According to HSE, a substitutional antimony dopant adjacent to a single vacancy in Si (charge -2, spin 1/2, about D3d symmetry, nucleus: Si with 4 Si at 2.36 to 2.37 Å, 6.06 Å from the atom with the most spin, mean of 6 alike) (remark: probably depends on the cell's size; sensitive to the k-mesh; the isotropic part lacks core polarization) has a Si-29 contact hyperfine constant of -7.69 MHz and a ²⁹Si anisotropic HFCC A_aniso (A∥ = A_iso + 2A_aniso) of -0.87 MHz.